At the BEEF-vdW level, V5Cu in P4/mmm (on the lattice of Nb5Cu) shows a density of states within about 0.2 eV of the Fermi level of 1.648 states/eV per atom.
At the PBEsol+DMFT level, Mn6FeGaO2 in Fm-3m, no. 225 (lattice parameters set to Mn6FeGaN2 values) shows a largest lasting moment of a d shell in the paramagnet of 1.658 μB, a largest instantaneous moment of a d shell of 2.377 μB and a mass enhancement of the quasiparticles of 2.753.
According to BEEF-vdW, V5Ge in Cmmm has an energy of formation of -0.17 eV/atom.
At the PBEsol level, TiMn2Fe5 in I4/mmm, no. 139 ((001)-plane biaxial strain: -1.5%) (remark: doubtful: it relaxed to a cell whose proportions differ from the given one's by over 8%) shows a volume of 10.8 Å³/atom.
According to MS-PBEl, NbTi2SSe5 in P3m1, no. 156 ((0001)-plane biaxial strain: +1%) has a density of states within about 0.2 eV of the Fermi level of 0.399 states/eV per atom.
According to PET-OMat-S (machine-learned potential), PdNiAu6 in I4/mmm, no. 139 has an elastic constant C44 of 40.13 GPa, a Poisson's ratio (Hill average) of 0.434, a longitudinal speed of sound in a polycrystal of 3.191 km/s, a transverse speed of sound in a polycrystal of 1.090 km/s and an elastic Debye temperature of 144.3 K.
According to rMS-RPBEl, Hf3Cr2C4N in R3m, no. 160 (remark: doubtful: it includes the strain energy of another functional's geometry) has an energy of formation of -0.58 eV/atom.
At the PBEsol level, Zr5In2Sn in I4/mmm, no. 139 shows an energy of formation of -0.42 eV/atom.